Simulation summary

According to HISS, the (110) surface plane of calcium titanium oxide Ca2Ti3O8 (C2/m) (5.2 Å film) has an E_vac − E_VBM of 8.33 eV.

According to DFT (r2SCAN), the (010) surface plane of Ba2PtPd intermetallic (P21/m) (6.9 Å film) has a conduction band minimum below the vacuum level of 2.51 eV.

At the PET-OMat-S (machine-learned potential) level, CoRh3Ni4Cu6 intermetallic (Pm) shows a mean atomic volume of 12.1 Å³/atom.

According to BEEF-vdW, Ge substituting for Al in W5MoAl2 (P-4m2) (1 in 8) has a mean density of states in a window of roughly ±0.4 eV centred on E_F of 0.434 states/eV per atom.